Simulation summary

trigonal Zr2N2Te (P-3m1, No. 164)
functional: LDA
remark: doubtful: it includes the strain energy of another functional's geometry
energy relative to the P63/mmc phase: 4.16 meV per atom

hexagonal lithium peroxide (P63/mmc, No. 194), started as wurtzite
functional: SevenNet-l3i5 (machine-learned potential)
energy relative to the P63/mmc phase: 381.6 meV per atom